DFT results

* SiHI₃/Si-covered δ-Ni₂Si(100) (b < a < c, Ni-terminated, 15.3 Si/nm²), supercell area of 1.05 nm²: rev-vdW-DF2 maximum I–Si bond distance in the adsorbate 2.47 Å, d_Si–H of the adsorbed species 1.49 Å